Formula; Space group; System; Method; Remark; Result
4H-SiC; P63mc; Hg on Si's site, 4H polytype, charge 0, spin 1, on the hexagonal site of Si, about Cs symmetry, nucleus: C with 4 Si at 1.88 to 1.90 Å, 5.49 Å from the atom with the most spin, mean of 2 alike; r²SCAN on HSE06 geometries; -; Voronoi atomic spin population ρ 0.072 electrons
product complex of the gas-phase ligand exchange Ti(N(CH3)2)4 + Al(CH3)2Cl → Ti(N(CH3)2)3Cl + Al(N(CH3)2)(CH3)2; -; singlet; ωB97X-D3(BJ); -; "Al–N separation for the bond created by the reaction 1.93 Å; Mayer bond order for the aluminum–nitrogen bond established in the course of the reaction 0.59"
amorphous gallium zinc oxide with an atomic Ga:Zn ratio of 2:1; -; O atom (neighbours Zn at 1.86 Å (which has 4 O), Ga at 1.89 Å (5 O), Ga at 1.92 Å (5 O)), defect-free, quenched sample 5, 1 eV broadening, energy scale calibrated to ZnO's measured peak; r²SCAN with half a core hole; "such values missed their lab check; a learned potential made the glass"; "O K-edge absorption onset at a cross section of 0.25 Mb 532.58 eV; centroid energy of the O K-edge absorption spectrum between 528 and 548 eV 539.20 eV; O K-edge XANES peak energy (peak 1 of 3) 535.0 eV; energy of the 2nd of 3 maxima in the oxygen K-edge X-ray absorption spectrum 537.5 eV; O K-edge absorption peak energy (3rd of 3 peaks) 544.2 eV"
AlN:Te (P63mc, [Te] = 1.3×10²¹ cm⁻³, 2.78% of N sites); -; periodic array of neutral dopants, at the undoped r2SCAN lattice, site symmetry m, no spin-orbit coupling; TASK on r²SCAN geometries; "not checked against measurements; the valence band edge is ill-defined"; "doping-induced valence-band-edge shift ΔEv for the lowest split component (minority spin) -0.253 eV; spectral weight of the lowest VBM-derived level (minority spin) 61 %; doping-induced shift of the second-lowest level of the split valence band edge (minority spin) 0.522 eV; share of the valence-band-edge spectral weight in its second-lowest split component (minority spin) 33 %"
hafnium zirconate; Pc; complex formed by La substituting for Hf and a H interstitial defect (La_Hf–H_i), polar orthorhombic phase, Hf and Zr in alternate (001) planes, charge 0, atom: O with 2 Zr at 2.13 to 2.23 Å, 1 Hf at 2.17 Å and 1 La at 2.45 Å, 2.4 Å from the defect; HSE06 ΔSCF on r²SCAN geometries; such values missed their lab check; "oxygen 1s core-electron binding energy minus its value at the same site in the defect-free lattice -0.33 eV; O 1s core-level binding energy shift relative to the average over O sites in the perfect crystal -0.09 eV"
amorphous gallium zinc oxide (1:5 Ga:Zn) with one O replaced by F; -; mean over sites, Fermi level at the conduction band minimum, against ½F2 and ½O2; HISS; "a learned potential made the glass; not checked against measurements"; defect formation energy, q = +1 -0.25 eV
amorphous indium gallium oxide with an atomic In:Ga ratio of 2:1; -; metal atom (of those within 4 Å) whose 1s level changes most at an O vacancy (charge +2); HSE06 ΔSCF on r²SCAN geometries; "not checked against measurements; a learned potential made the glass; without the cell's charged background, about 0.2 eV higher per unit of positive charge; some sites include a lasting rearrangement of the glass"; "mean In 3d core-level binding-energy shift over 21 In sites (relative to the In mean in the defect-free film) 0.30 eV; minimum In 3d core-level binding-energy shift over 21 In sites (relative to the In mean in the defect-free film) -0.69 eV; Eb(In 3d, highest of 21 In sites) − Eb(In 3d, defect-free film mean) 0.82 eV; In 3d BE shift vs. the defect-free film's In mean (average of the 4 sites with 4 O as bonded neighbors) 0.62 eV; In 3d BE shift vs. the defect-free film's In mean (average of the 12 sites with 5 O as bonded neighbors) 0.38 eV; In 3d BE shift vs. the defect-free film's In mean (average of the 5 sites with 6 O as bonded neighbors) -0.16 eV"
amorphous gallium zinc oxide with an atomic Ga:Zn ratio of 1:2; -; "O atom (bonded to 2 Ga and 1 Zn; to 1 Ga and 2 Zn without the defect; 2.79 Å from the defect) at interstitial H (charge -1; as H on metal; nearest metals Ga at 1.5 Å, Ga at 2.6 Å, Zn at 2.9 Å, Zn at 3.0 Å and Ga at 3.1 Å)"; LAK on r²SCAN geometries; "such values missed their lab check; a learned potential made the glass; usually not the lowest form at this charge; includes a lasting rearrangement of the glass"; C_Q(¹⁷O) 4.50 MHz
low-density amorphous structure of InGaZnO4 at 5.53 grams per cubic centimetre; -; "O atom (of a hydroxyl; neighbours Ga at 1.94 Å (which has 4 O), Zn at 2.08 Å (4 O), Zn at 2.11 Å (4 O); H at 0.986 Å; 0.99 Å from the defect) at interstitial H (charge +1; as a hydroxyl; nearest metals Zn at 2.5 Å, Ga at 2.5 Å, Zn at 2.5 Å, Ga at 2.7 Å and Zn at 3.0 Å)"; r²SCAN with half a core hole; "such values missed their lab check; a learned potential made the glass"; "ΔE_onset (O K-edge XAS, relative to the same atom without the defect) 2.40 eV; change in oxygen K-edge X-ray absorption centroid energy from that of the same atom without the defect 1.30 eV"
amorphous In-Ga-Zn oxide (In:Ga:Zn = 1:1:2); -; "In atom (neighbours O at 2.08, 2.08, 2.21, 2.24, 2.32 and 2.45 Å; nearest metal Zn at 2.96 Å; 7.18 Å from the defect) at an O vacancy holding one H (charge 0; as H on metal; the missing O was bonded to 2 Ga and 1 Zn; nearest metals Ga at 1.5 Å, Zn at 2.0 Å, In at 3.0 Å, Zn at 3.2 Å and Zn at 3.3 Å)"; LAK on r²SCAN geometries; "a learned potential made the glass; this form is never the stable one in HSE06"; "local s spin magnetization inside the PAW sphere 0.002 electrons; np↑ − np↓ within the atomic PAW sphere 0.002 electrons; local d spin magnetization in the PAW sphere 0.001 electrons"
cubic SiC (3C, F-43m) with 3.12% of the carbon atoms replaced by sulfur (1.5×10²¹ cm⁻³); -; periodic array of neutral dopants, at the undoped r2SCAN lattice, no spin-orbit coupling; r2SCAN meta-GGA; not checked against measurements; "EV(doped) − EV(undoped) with the host cores aligned -0.112 eV; Bloch spectral weight of the VB edge 99 %; projection of the VBM state onto S 1.7 %; ΔEC on doping (host-core aligned) -0.181 eV; spectral weight retained by the conduction band edge 99 %; S-projected weight of the conduction-band edge 3.1 %"
wurtzite aluminium nitride; P63mc; Ce substituting for Al (CeAl), neutral, 1 unpaired electron; DFT (PBEsol); sensitive to a small gap between the defect's levels; "k_stretch(Ce–N) for the 3 nearest N atoms 10.6 eV/Å²; spring constant along the line from cerium to the 4th closest nitrogen atom 7.8 eV/Å²"
amorphous gallium zinc oxide with an atomic Ga:Zn ratio of 1:1; -; "O atom (bonded to 2 Ga and 1 Zn; 2.92 Å from the defect) at an O vacancy holding one H (charge +1; as H on metal; the missing O was bonded to 2 Ga and 1 Zn; nearest metals Ga at 1.8 Å, Zn at 2.0 Å, Ga at 2.8 Å, Ga at 3.5 Å and Ga at 3.6 Å)"; LAK on r²SCAN geometries; "such values missed their lab check; a learned potential made the glass"; C_Q(¹⁷O) 5.33 MHz
Ru(0001), with a quarter layer of O in hcp hollows (2×2); -; "surface Ru atom (bonded to O and 9 Ru, and to C of the adsorbate; 1.1 Å below the adsorbate-free surface's top heavy atom; one of 2 alike) beside intact adsorbed CF, coverage 0.99 per nm²"; r²SCAN+rVV10; at best metastable, as a reacted form is lower; "d_Ru-O 2.04 Å; minimum Ru–Ru bond length 2.60 Å; longest Ru–Ru bond length 2.83 Å; Ru–C(ads) bond length 2.00 Å"
Si-H bond cleavage in Si(GeH3)F2-H (SiGe cluster model) by aqueous HF2⁻; -; 3 further explicit waters, etchant at 1 mol/L, associative path; r²SCAN-D4/SMD//B3LYP-D4; this method missed its lab check; "Gibbs energy of activation at 25 °C taken as the largest increase from the reactants or any preceding minimum 22.9 kJ/mol; lg(k/s⁻¹) per bond from Eyring theory at 25 °C and c(etchant) = 1 mol/L 8.8"
Si(100)-(2×1), with one H on each dimer atom; -; "band of the antisymmetric C-H stretch of CH3 bonded to N (mixed with the antisymmetric C-H stretch of CH3 bonded to C; the higher in wavenumber of 2 such; 2 modes per cell) at the reacting site after the step Si-H* + Mo(NtBu)2(NMe2)2 → Si-Mo(NtBu)2(NMe2)* + HNMe2, 1.2 nm² cell"; DFT (PBEsol); "not checked against measurements; the product may have lower forms; rough, from few k-points"; total in-plane IR intensity per cell (both components added) 11 km/mol